* TiBiSe2 in P-6m2, (11-20) surface, 5.2 Å film: r2SCAN average nearest-neighbor distance ⟨dNN⟩ 2.586 angstrom, slab thickness between the outermost nuclei 3.768 angstrom, shortest interatomic distance 2.422 angstrom
* monoclinic SbVO4 in #14: PBEsol (remark: not the ground state) formation energy per atom -1.84 eV/atom
* trigonal In3CuCo (11-20) in #156, d_slab = 8.8 Å: r2SCAN electron work function 4.38 eV
* tetragonal CuNiYSi2 (100) in #119, d_slab = 7.9 Å: LDA near-Fermi-level density of states (DOS, window half-width ≈ 0.2 eV) 0.631 states/eV per atom
* Co2NiCu in R3m, (11-20) surface, 7.4 Å film: HSE12s (remark: doubtful: it includes the strain energy of another functional's geometry) γ_surf 0.89 J m-2
* tetragonal silver indium sulfide, substitutional Na on the Ag site (Na_{Ag}), doped with 10% sodium: HSE06 cell parameter a 5.946 angstrom, c-axis lattice parameter 11.32 angstrom, average distance from the dopant site to its 4 nearest neighbors 2.692 angstrom, relative change in volume per atom 0.760 %
* monoclinic SnHf2S5Se in #8, 2D form, layer count 2: LDA calculated electronic band gap 0.56 eV
* PdRhScMg, thin (110)-oriented layer, t ≈ 11 Å, outermost Mg atoms replaced with Cd: PBEsol electron work function 4.16 eV